compound & space group & system & theory & remark & result & expt. \\
\hline
tetragonal cadmium tin telluride (CdSn$_{4}$Te$_{5}$) & I4/mmm & (110) surface, 9.4 Å slab & PBEsol & - & electronic density of states near the Fermi level (within about 0.2 eV) 0.080 states/eV per atom & - \\
orthorhombic Mo2 S1 Te3 & Pmn2$_{1}$ & nanosheet, 1L & LDA & - & calculated direct gap E$_{g}$,dir 1.149 eV & - \\
YAu2Ga2 & P4/nmm & (100) surface, 8.5 Å film & r2SCAN+SOC & doubtful: the cells may differ in a second way, such as a distortion that only some of them made, so their differences needn't come from the stated change & workfunction 4.08 eV & - \\
A15 Ti$_{3}$Ir & - & Re atom occupying an Ir lattice site, on 1 of 8 sublattice sites & HSE06 & - & electronic density of states near the Fermi level (within about 0.4 eV) 0.914 states/eV per atom & - \\
Ti3NSe & Cmcm & (110) surface, 9.2 Å film & HSE06 & - & calculated energy band gap 0.00 eV & - \\
hexagonal C1 Mg1 N2 & P6$_{3}$/mmc & (11$\bar{2}$0) surface, 4.9 Å slab & PBEsol & - & valence band maximum below the vacuum level 4.94 eV & - \\
tetragonal intermetallic Zr$_{4}$NiGa & I422 & (100) surface, 6.7 Å slab & HSE06 & - & workfunction 3.15 eV & - \\
tetragonal intermetallic SrPtZn & P4/nmm & neutral Sr-on-Zn antisite, supercell size: 24 atoms & r²SCAN & - & electronic density of states near the Fermi level (within about 0.4 eV) 0.346 states/eV per atom & - \\
Hf2S & P-3m1 & - & r²SCAN & - & electronic density of states near the Fermi level (within about 0.4 eV) 0.293 states/eV per atom & - \\
orthorhombic zirconium platinum silicide (ZrPtSi$_{2}$) & Cmcm & (001) surface, 3.9 Å slab & r2SCAN+SOC & doubtful: it includes the strain energy of another functional's geometry & specific surface energy 1.63 J m⁻² & - \\
cubic intermetallic NaBaHgBi & F$\bar{4}$3m & neutral Na-on-Hg antisite, pure-element reservoirs, 32-atom supercell & PBEsol & - & defect formation energy 0.65 eV & - \\
triclinic Ag3 Cu1 S2 Se4 Si2 & P1 & - & PBEsol & - & ΔH$_{f}$ -0.28 eV/atom & - \\
Cd2Hg2SSe3 & R3m & Br substituting for Se (next to 3 Cd and 1 Hg), 1 in 12 & optB88-vdW & doubtful: it includes the strain energy of another functional's geometry & substitution energy -0.14 eV & - \\
tetragonal intermetallic ScPd$_{9}$Ag$_{2}$ & P4/mmm & Cd atom occupying an Ag lattice site, on 1 of 8 sublattice sites & PET-OMat-S (machine-learned potential) & - & substitution energy -0.82 eV & - \\
orthorhombic Ag2 Al2 Se3 Te1 & Fmm2 & - & r²SCAN & - & electron effective mass 0.15 m₀ & - \\
monoclinic In6 P1 Sb5 & C2 & (100) surface, 6.8 Å slab & r²SCAN & - & mean nearest-neighbour distance 2.730 Å; distance between the top and bottom atomic planes of the slab 5.108 Å; minimum nearest-neighbour distance 2.584 Å & - \\
2H-SnS$_{2}$ & P$\bar{3}$m1 & - & HSE06 & - & calculated widest band gap in the vicinity of the Fermi level 2.345 eV; calculated E$_{gap}$ (HOMO-LUMO) 2.345 eV & band gap 2.2 eV (298 K, direct) \\
TiMo3Se2Te6 & P3m1 & neutral Se vacancy (next to 3 Mo), 36-atom cell & r2SCAN+rVV10 & - & average nearest-neighbor outward relaxation at the defect site 0.336 Å; maximum host-atom displacement 0.529 Å & - \\
orthorhombic radium strontium sulfide (RaSr$_{3}$S$_{4}$) & Cmmm & Y atom occupying a Sr lattice site (site 2 of 2), 8.33% Y-doped & r²SCAN & - & unit-cell parameter a 8.726 Å; lattice parameter b 12.32 Å; unit-cell edge length c 4.343 Å; average distance from the impurity site to the 6 nearest atoms 2.880 Å; volume change per atom -1.988 % & - \\
orthorhombic intermetallic BaPd$_{2}$Zn$_{2}$ & Fmmm & - & HSE06 & - & calculated energy band gap 0.00 eV & - \\
tetragonal intermetallic AgCu & P4/mmm & (110) surface, 8.2 Å slab & SevenNet-l3i5 (machine-learned potential) & - & specific surface energy 1.01 J m⁻² & - \\
monoclinic barium tantalum oxide (Ba$_{2}$Ta$_{2}$O$_{7}$) & C2/m & (110) surface, 6.2 Å slab & r²SCAN & - & specific surface energy 0.51 J m⁻² & - \\
tetragonal intermetallic Zr$_{5}$NbAu$_{2}$ & P$\bar{4}$m2 & - & PBEsol & - & ΔH$_{f}$ -0.35 eV/atom & - \\
Ir2ZnGa & Fm-3m & Sn substituting for Ga, 1 in 8 & r2SCAN+SOC & doubtful & electronic density of states near the Fermi level (within about 0.4 eV) 0.266 states/eV per atom & - \\